Simulation summary

crystal & system & functional & remark & result \\
\hline
SO$_2$ on the Si(100)-(2×1):Cl surface, one Cl on every dimer atom & molecular adsorption, coverage 0.85 nm⁻² & r²SCAN+rVV10 & at best metastable, as a reacted form is lower in r2SCAN+rVV10 & d$_{min}$(S_ads···Cl_surf), nonbonded 3.56 angstrom; largest Δr(S–O) upon adsorption 0.001 angstrom \\
aqueous-phase ligand exchange [Fe(C$_6$H$_4$O$_2$)(H$_2$O)$_4$]⁺ + C$_6$H$_4$O$_2$²⁻ → [Fe(C$_6$H$_4$O$_2$)$_2$(H$_2$O)$_2$]⁻ + 2 H$_2$O & ligand, in any protonation state: catecholate & PBE0-D3(BJ)/SMD//B3LYP-D4 with 12 explicit outer waters & the same calculation in ωB97M-V/SMD missed its lab check; the method's mean absolute error on like measurements is 2.2 log units; a ligand is largely a radical, so the oxidation state is only formal & base-10 logarithm of the binding constant K at 25 °C 18.0 \\
bare Ru(0001) versus amorphous SiO2 with 4.1 OH per nm² & initial uptake of tricarbonyl(trimethylenemethane)ruthenium after the inhibitor 2,2,6,6-tetramethyl-3,5-heptanedione (enol) (100 Pa; a full layer wherever it stays), precursor at 10 Pa & transition-state theory on optB88-vdW//r²SCAN+rVV10 (no better than guessing on published processes) & r2SCAN+rVV10 missed its lab check on sticking probabilities; first steps on ideal surfaces, not a film's selectivity; one patch of a glass that a learned potential made; the limits are for a further step that takes 1 s or no time; the reference surface relaxed to a lower form; the slab has a lower form; this approach missed its lab check on selectivity; uptake on Ru(0001) is rough; uptake on SiO2 is rough & lower limit of log10 r$_{uptake}$(Ru(0001)) − log10 r$_{uptake}$(SiO$_2$) at 250 °C 0.4; lower limit of log10 r$_{uptake}$(Ru(0001)) − log10 r$_{uptake}$(SiO$_2$) at 350 °C 0.5; upper bound on log10 of the uptake-rate ratio, Ru(0001) to SiO$_2$, at 250 °C 3.0; upper bound on log10 of the uptake-rate ratio, Ru(0001) to SiO$_2$, at 350 °C 2.6 \\
Mo(110)-(2×1) with 0.5 ML of O in threefold hollow sites & surface Mo atom (bonded to O and 10 Mo, and to N of the adsorbate; 1.0 Å below the adsorbate-free surface's top heavy atom) beside intact adsorbed SiMe2(NMe2)2, adsorption density 0.89 nm⁻² & r²SCAN on r²SCAN+rVV10 geometries & - & net Bader charge of the molybdenum atom in the ground state 0.52 e; QTAIM charge of Mo in the presence of the core hole, including the hole's charge 0.08 e \\
O vacancy near the interface of SiO$_2$ on Si$_{0.75}$Ge$_{0.25}$(001) at the in-plane lattice constant of Si & 2.0 Å into the amorphous SiO2 from interface 1, total charge 0, reaction: Si-Si + H2 → Si-H + H-Si & HISS & one path at one site in one model; may include a change elsewhere in the stack; not checked against measurements & TS energy referenced to the separated reactants, neutral site and gas-phase H$_2$ 2.15 eV; E$_{FS}$ relative to neutral site + H$_2$(g) -0.64 eV \\
α-cristobalite SiO2(101) with 4.9 single silanols per nm² & band of the O-H stretch of OH bonded to Hf (the lower in wavenumber of 2 such; one mode per cell) at the reacting site after the step Hf-O-H* + SiH3(NiPr2) → Hf-O-SiH3* + HNiPr2 (earlier: HfCl4 binds at O-H and loses Cl as HCl, then H2O replaces the grafted group's Cl with OH, releasing HCl (three times)), 1.6 nm² cell & r²SCAN+rVV10 & such values missed their lab check in r2SCAN+rVV10; the product may have lower forms & vibrational frequency in the harmonic approximation 3813 cm-1; Morse estimate of the anharmonic vibrational wave number 3629 cm-1; harmonic wavenumber after deuteration (H → D) 2775 cm-1 \\
isolated Lu⁰–W⁰ atom pair & lowest-energy state found, with respect to the isolated atoms & scalar-relativistic PBE0 & not checked against measurements & interaction energy at a separation of 0.9 Å 433.1 eV; interaction energy at a separation of 1 Å 255.6 eV \\
S at the Σ9 (111)/(-1-15)[1-10] asymmetric tilt grain boundary in fcc Cu & one solute atom per 1.00 nm² & r²SCAN & only its sign was checked against measurements & Rice-Wang change in cleavage work per impurity atom (negative when embrittling), impurity left in place on cleavage -1.50 eV; ΔW$_{sep}$ (solute at its as-cleaved surface site) -0.24 J m-2 \\
amorphous indium zinc oxide with an atomic In:Zn ratio of 2:1 & Zn atom (bonded to 4 O at 1.91 to 1.98 Å), quenched, defect-free, sample ID 2 & r²SCAN & such values missed their lab check; a learned potential made the glass & QCC C_Q for Zn-67 12.8 MHz; EFG asymmetry parameter η 0.89 \\
the gas-phase dissociative electron attachment e⁻ + SI2 → SI + I⁻ & - & r²SCAN-D4//ωB97X-D3(BJ) & not checked against measurements & thermochemical threshold E$_{th}$(0 K) -1.46 eV \\
Ge(100)-2×1 with the dangling bond of every dimer atom saturated by one H & etch step (*Ge)2(*GeH)GeH + H2O(g) + H2O(g) → (*Ge)2(*GeH)Ge(OH) + H2(g) + H2O(g) (H2O replacing H, with a second H2O as the proton's relay), cell area 1.28 nm² & r²SCAN+rVV10 & - & d(Ge–O) of the new bond in the product 1.80 angstrom \\
hydrolytic cleavage of the Si-Si bond of SiH(OH)$_2$-SiH$_3$ in liquid water (cluster model for Si) & direct reaction in pure water with 3 more waters included explicitly, no intermediate adduct & ωB97M-V/C-PCM//B3LYP-D4 & this method missed its lab check & ΔG$_{RC}$ relative to isolated reactants (T = 25 °C) 9.5 kJ mol⁻¹; ΔG(TS1) vs. separated reactants (Si-O forms, Si-Si breaks, H transfer, 25 °C) 101.3 kJ mol⁻¹; intermediate free energy referenced to the free reactants (bond broken, entering group bonded to the centre, 25 °C) 78.8 kJ mol⁻¹; free energy of the product complex with respect to the isolated reactants at 25 °C -105.0 kJ mol⁻¹ \\
polar o-Hf$_{0.5}$Zr$_{0.5}$O$_2$ co-doped on the cation sublattice with Sc (6.25%) and Ta (6.25%) & 0 GPa, Hf$_{14}$Zr$_{14}$Sc$_2$Ta$_2$O$_{64}$ quasirandom supercell, single configuration, single domain, 1-axis on the long axis, 3-axis on the polarization vector as defined from cubic fluorite & r²SCAN+rVV10 & not checked against measurements & elastic stiffness C$_{11}$ 385 GPa; elastic stiffness C$_{22}$ 400 GPa; elastic stiffness C$_{33}$ 388 GPa; elastic stiffness C$_{23}$ 129 GPa; elastic stiffness C$_{13}$ 111 GPa; elastic stiffness C$_{12}$ 149 GPa \\
amorphous phase of In-Ga-Zn-O with 4:1:1 cation stoichiometry & O atom (neighbours In at 2.12 Å (which has 5 O), In at 2.15 Å (5 O), In at 2.17 Å (5 O), In at 2.20 Å (5 O)), defect-free, melt-quenched sample 1, broadened by 1 eV, energy scale aligned to the experimental peak of ZnO & LAK with a full core hole on r²SCAN geometries & not checked against measurements; a learned potential made the glass & O K-edge absorption cross section at the 1st of 3 peaks 1.11 Mb; maximum cross-section σ$_{max}$ of O K-edge absorption peak 2 of 3 0.80 Mb; oxygen K-edge X-ray absorption cross section at peak 3 of 3 0.33 Mb \\
monoclinic (P21/c) Hf0.5Zr0.5O2 with C on 6.25% of the cation sites & stress-free, one quasi-random Hf15Zr15C2O64 cell & r²SCAN+rVV10 & - & effective coordination number (ECN) of C 3.0; average first-shell bond length of C 1.284 angstrom; effective coordination number (ECN) of Hf 6.7; average first-shell bond length of Hf 2.127 angstrom; effective coordination number (ECN) of Zr 6.6; average first-shell bond length of Zr 2.135 angstrom \\
wurtzite GaN & substitutional Hg impurity at the Ga site (Hg$_{Ga}$), spin magnetic moments of 2 and 1 μB in charge states +1 and 0, respectively & r²SCAN & one charge would lose its carrier to a band; such values missed their lab check & ħΩ (charge +1, +1/0 configuration coordinate) 19 meV; reorganisation energy λ for q = 0, starting at the q = +1 equilibrium geometry 0.22 eV; S (q = 0, from the q = +1 geometry) 4.7; ħΩ (charge 0, +1/0 configuration coordinate) 24 meV \\
ZrO$_2$ with the monoclinic P21/c structure, Sc acceptors on 6.25% of the cation sublattice, O-site vacancies (1.56%) providing charge compensation & epitaxially strained to the (001) plane of the polar phase at -3% biaxial strain, in its own lowest-energy orientation, single Zr$_{30}$Sc$_2$O$_{63}$ SQS & r²SCAN & not checked against measurements & calculated energy gap (counting any defect levels) 3.99 eV \\
the gas-phase dissociative electron attachment e⁻ + TaF5(C2H4) → TaF4(C2H4) + F⁻ & - & ωB97M-V//ωB97X-D3(BJ) & not checked against measurements & thermochemical threshold E$_{th}$(0 K) 2.38 eV \\
SiIN(CH$_3$)$_2$* dissociation to SiN(CH$_3$)$_2$* + I* over the hexagonal MoSi$_2$(10-11) surface with Si termination & - & rev-vdW-DF2 & this method missed its lab check; the saddle has no imaginary mode on a rigid slab & activation energy from the adsorbed reactant 0.44 eV \\
gas-phase ion-pair formation e⁻ + InMe2(OSiH3) → InMe(OSiH3)⁺ + CH3⁻ + e⁻ & - & PBE0-D3(BJ)//ωB97X-D3(BJ) & not checked against measurements & thermochemical threshold E$_{th}$(0 K) 9.36 eV \\
an isolated pair of neutral Li and Hg atoms & lowest electronic state found, head-on collision, by centre-of-mass energy & scalar-relativistic CCSD(T) & not checked against measurements & classical turning point at 1 eV 2.038 angstrom; classical turning point at 3 eV 1.735 angstrom; classical turning point at 10 eV 1.373 angstrom; classical turning point at 30 eV 1.072 angstrom; classical turning point at 100 eV 0.784 angstrom; classical turning point at 300 eV 0.555 angstrom \\
clean W(110) & reaction Ru(EtCp)(dmpd) → C14H19Ru* + H* (by C-H scission; Ru(EtCp)(dmpd) = (2,4-dimethylpentadienyl)(ethylcyclopentadienyl)ruthenium), surface cell area 1.13 nm² & rev-vdW-DF2//r²SCAN+rVV10 & not checked against measurements & ΔE, separated reactants → adsorbed products -5.87 eV \\
bare TiN(100) substrate compared with an amorphous Si$_3$N$_4$ substrate exposing 4.3 NH$_2$ and 4.3 NH sites per nm² & initial uptake of bis(ethylcyclopentadienyl)ruthenium after the inhibitor thiophene (100 Pa; a layer with a one-molecule gap in each cell wherever it stays), precursor pressure at the surface 10 Pa & transition-state theory on r²SCAN+rVV10 (no better than guessing on published processes) & this method missed its lab check on sticking probabilities; first steps on ideal surfaces, not a film's selectivity; one patch of a glass that a learned potential made; the slab has a lower form; this approach missed its lab check on selectivity & decades of uptake selectivity, TiN(100) over Si$_3$N$_4$, at 350 °C 12.5 \\
phosphorus substituting for a single nickel atom 3.8 Å beneath the nickel-terminated (100) surface of delta-Ni$_2$Si & b < a < c setting, P relaxes off-site & RPBE on rescaled rev-vdW-DF2 geometries & the same calculation in rev-vdW-DF2 missed its lab check on pure metals; the clean slab may be magnetic & energy to replace one nickel atom with phosphorus, referred to gaseous PH$_3$ less 3/2 H$_2$ and to ferromagnetic solid nickel 1.07 eV \\